Calculated properties

## gas-phase ion-pair formation e⁻ + HfCp2(OH) → HfCp(OH)⁺ + Cp⁻ + e⁻
ωB97M-V//ωB97X-D3(BJ) results
remark: not checked against measurements
thermochemical reaction threshold ΔE(0 K): 8.65 eV

## gas-phase electron-impact dissociative ionization e + SiHFClBr → SiHFCl⁺ + Br + 2e
B2GP-PLYP-D3(BJ)//ωB97X-D3(BJ) results
remark: not checked against measurements
thermochemical reaction threshold ΔE(0 K): 12.05 eV

## F⁻ production by DEA to gas-phase RuF2Cl2 with RuFCl2 as the neutral fragment
B2GP-PLYP-D3(BJ)//ωB97X-D3(BJ) results
remark: not checked against measurements; a ground state's spin is unsure; an electronic state is unsure
thermochemical reaction threshold ΔE(0 K): -0.16 eV

## gas-phase ion-pair formation e⁻ + GaMe3(PH3) → GaMe2(PH3)⁺ + CH3⁻ + e⁻
PBE0-D3(BJ)//ωB97X-D3(BJ) results
remark: not checked against measurements
thermochemical reaction threshold ΔE(0 K): 8.39 eV

## WO2(OH)⁺ + OH⁻ channel in the electron-impact ion-pair dissociation of gas-phase WO2(OH)2
PBE0-D3(BJ)//ωB97X-D3(BJ) results
remark: not checked against measurements
thermochemical reaction threshold ΔE(0 K): 12.58 eV

## the gas-phase dissociative ionization e⁻ + HfCl2(NMe2) → HfCl2 + NMe2⁺ + 2 e⁻
r2SCAN-D4//ωB97X-D3(BJ) results
remark: not checked against measurements; a ground state's spin is unsure; the ion is taken intact, though it has a lower isomer
thermochemical reaction threshold ΔE(0 K): 12.77 eV

## H⁺ fragment ion production via e⁻ + HfHCl2 → HfCl2 + H⁺ + 2e⁻ in the gas phase
PBE0-D3(BJ)//ωB97X-D3(BJ) results
remark: not checked against measurements
thermochemical reaction threshold ΔE(0 K): 16.65 eV

## gas-phase dissociative ionization e⁻ + MoO(OMe)2 → MoO(OMe) + OCH3⁺ (rearranged) + 2 e⁻
r2SCAN-D4//ωB97X-D3(BJ) results
remark: not checked against measurements; a ground state's spin is unsure
thermochemical reaction threshold ΔE(0 K): 11.05 eV

## gas-phase electron-impact dissociative ionization e + TaOF3 → TaF3⁺ + O + 2e
B2GP-PLYP-D3(BJ)//ωB97X-D3(BJ) results
remark: not checked against measurements
thermochemical reaction threshold ΔE(0 K): 16.27 eV

## formation of the InH2⁺/Br⁻ ion pair in electron collisions with free InH2Br molecules
B2GP-PLYP-D3(BJ)//ωB97X-D3(BJ) results
remark: not checked against measurements
thermochemical reaction threshold ΔE(0 K): 7.10 eV

## RuO2H⁺ (rearranged) + H + 2e⁻ channel in the electron ionization of gas-phase RuO2H2
ωB97M-V//ωB97X-D3(BJ) results
remark: not checked against measurements; unsure, as CCSD(T) disagrees
thermochemical reaction threshold ΔE(0 K): 11.62 eV

## the gas-phase dissociative electron attachment e⁻ + MePO3H2 → CH3P(O)OH⁻ + OH, parent molecule: methylphosphonic acid
r2SCAN-D4//ωB97X-D3(BJ) results
remark: not checked against measurements
thermochemical reaction threshold ΔE(0 K): 3.27 eV

## gas-phase dissociative ionization e⁻ + GaMe2(NHtBu) → GaMe(NHtBu)⁺ + CH3 + 2 e⁻
ωB97M-V//ωB97X-D3(BJ) results
remark: not checked against measurements
thermochemical reaction threshold ΔE(0 K): 9.08 eV

## NH2⁻ formation from WCl2(NH2) by gas-phase DEA with loss of neutral WCl2
ωB97M-V//ωB97X-D3(BJ) results
remark: not checked against measurements; a ground state's spin is unsure
thermochemical reaction threshold ΔE(0 K): 3.62 eV

## gas-phase dissociative ionization e⁻ + SiMe3(OAc) → SiMe3 + OAc⁺ (rearranged) + 2 e⁻
r2SCAN-D4//ωB97X-D3(BJ) results
remark: not checked against measurements
thermochemical reaction threshold ΔE(0 K): 12.81 eV

## O⁺ fragment ion production via e⁻ + YOCl → YCl + O⁺ + 2e⁻ in the gas phase
B2GP-PLYP-D3(BJ)//ωB97X-D3(BJ) results
remark: not checked against measurements
thermochemical reaction threshold ΔE(0 K): 20.23 eV

## gas-phase dissociative electron attachment e⁻ + 2-C5F8 → CF3CFCCCF3⁻ + F, parent molecule: octafluoro-2-pentyne
PBE0-D3(BJ)//ωB97X-D3(BJ) results
remark: not checked against measurements
thermochemical reaction threshold ΔE(0 K): 1.46 eV

## the gas-phase dissociative electron attachment e⁻ + WO2(NH2) → WO2⁻ + NH2
CCSD(T)//ωB97X-D3(BJ) results
remark: not checked against measurements; spin-contaminated
thermochemical reaction threshold ΔE(0 K): 2.48 eV

## O⁻ production by DEA to gas-phase SiOBr with SiBr as the neutral fragment
PBE0-D3(BJ)//ωB97X-D3(BJ) results
remark: not checked against measurements
thermochemical reaction threshold ΔE(0 K): 4.12 eV

## gas-phase dissociative electron attachment e⁻ + InMe2(NH2) → InMe2 + NH2⁻
PBE0-D3(BJ)//ωB97X-D3(BJ) results
remark: not checked against measurements
thermochemical reaction threshold ΔE(0 K): 2.60 eV

## gas-phase dissociative ionization e⁻ + Ta(NtBu)(NH2)2 → Ta(NtBu)(NH2)⁺ + NH2 + 2 e⁻
ωB97M-V//ωB97X-D3(BJ) results
remark: not checked against measurements
thermochemical reaction threshold ΔE(0 K): 10.92 eV

## gas-phase dissociative ionization e⁻ + InH(OEt) → InH⁺ + OEt + 2 e⁻
PBE0-D3(BJ)//ωB97X-D3(BJ) results
remark: not checked against measurements; a structure keeps a stray imaginary mode
thermochemical reaction threshold ΔE(0 K): 9.65 eV

## the gas-phase ion-pair formation e⁻ + SbO2(OH) → SbO(OH)⁺ + O⁻ + e⁻
CCSD(T)//ωB97X-D3(BJ) results
remark: not checked against measurements
thermochemical reaction threshold ΔE(0 K): 10.83 eV

## the gas-phase dissociative ionization e⁻ + SiHFBr → SiHF⁺ + Br + 2 e⁻
B2GP-PLYP-D3(BJ)//ωB97X-D3(BJ) results
remark: not checked against measurements
thermochemical reaction threshold ΔE(0 K): 12.03 eV

## the gas-phase dissociative ionization e⁻ + AlHFCl → AlHF + Cl⁺ + 2 e⁻
r2SCAN-D4//ωB97X-D3(BJ) results
remark: not checked against measurements
thermochemical reaction threshold ΔE(0 K): 18.04 eV

## the gas-phase dissociative electron attachment e⁻ + CH2(SiMe3)2 → (CH3)3SiCHSi(CH3)3 + H⁻, parent molecule: bis(trimethylsilyl)methane
ωB97M-V//ωB97X-D3(BJ) results
remark: not checked against measurements
thermochemical reaction threshold ΔE(0 K): 3.43 eV

## gas-phase dissociative ionization e⁻ + CNMe → NMe⁺ (rearranged) + C + 2 e⁻, parent molecule: methyl isocyanide
PBE0-D3(BJ)//ωB97X-D3(BJ) results
thermochemical reaction threshold ΔE(0 K): 16.29 eV

## the gas-phase dissociative electron attachment e⁻ + FeI2(CO)4 → FeI2(CO)3⁻ + CO
ωB97M-V//ωB97X-D3(BJ) results
remark: not checked against measurements
thermochemical reaction threshold ΔE(0 K): -2.11 eV

## reaction RuCl(g) + e⁻ → Ru⁺(g) + Cl⁻(g) + e⁻
ωB97M-V//ωB97X-D3(BJ) results
remark: not checked against measurements; an atom's spin-orbit lowering may be too small
thermochemical reaction threshold ΔE(0 K): 7.24 eV

## gas-phase dissociative ionization e⁻ + SiMe2(OtBu) → SiMe2 + OtBu⁺ (rearranged) + 2 e⁻
r2SCAN-D4//ωB97X-D3(BJ) results
remark: not checked against measurements
thermochemical reaction threshold ΔE(0 K): 9.85 eV

## gas-phase dissociative electron attachment e⁻ + Pt(MeCp)Me3 → PtMe3 + MeCp⁻
B2GP-PLYP-D3(BJ)//ωB97X-D3(BJ) results
remark: not checked against measurements
thermochemical reaction threshold ΔE(0 K): 1.86 eV

## gas-phase ion-pair formation e⁻ + TiCl(NMe2) → Ti(NMe2)⁺ + Cl⁻ + e⁻
ωB97M-V//ωB97X-D3(BJ) results
remark: not checked against measurements
thermochemical reaction threshold ΔE(0 K): 7.37 eV